Computed values

Calculations on C6H8N2O3 (C2/c) (at 3 GPa) with HSE06+D3(BJ) yield a mean electron effective mass of 3.16 electron masses.

With WC, we obtain for monoclinic Ni3PtFe4 (C2/m) a net magnetic moment of 1.62 μB per atom.

With GGA-PBEsol, we obtain for trigonal CdPbS2 (P3m1) a mean electron effective mass of 0.39 electron masses.

With r²SCAN, we obtain for rhombohedral ZrNiO3 (R-3) a formation energy of -2.58 eV per atom.

Calculations on orthorhombic Ga2Mn3Si (Cmmm) (with the lattice vectors of Mn3Al2Si) with OFR2 yield a density of states within about 0.2 eV of the Fermi level of 0.474 states/eV per atom, a spin polarisation near the Fermi level of -29.67 % and a largest spin moment on one atom of 2.490 μB.

With r²SCAN, we obtain for hexagonal Pb3Au2 (P6_3/mmc) (biaxially strained by -0.5% in the (0001) plane) a volume of 27.0 Å³ per atom.

Calculations on orthorhombic FeB (Pnma) (without spin polarization) with BLYP (remark: doubtful: it includes the strain energy of another functional's geometry) yield an energy relative to the ferromagnetic start of 135.5 meV per Fe atom.

Calculations on tetragonal Zn2MnMgN (P4/mmm) with MACE-MPA-0 (machine-learned potential) (remark: not the ground state) yield a lowest optical phonon at the zone centre (negative if imaginary) of -54.45 cm⁻¹.